Simulation summary

At the r2SCAN+rVV10 level, a 2-atom Fe cluster on β-Si$_3$N$_4$(10$\bar{1}$0) with 4.5 NH$_2$ and 4.5 NH per nm² (most stable three-dimensional or standing geometry) (remark: may include a change of the surface itself; an atom lies within the surface) shows a minimum intra-cluster Fe-Fe bond length of 2.07 angstrom, a minimum distance to surface N atoms of 2.12 angstrom, a cluster net charge from Bader analysis of 0.02 e, a cluster-projected net spin moment, Hirshfeld scheme of 6.1 μ_B and an E$_{adh}$ (vs. isolated cluster at its as-adsorbed geometry, positive if bound) of 1.75 eV.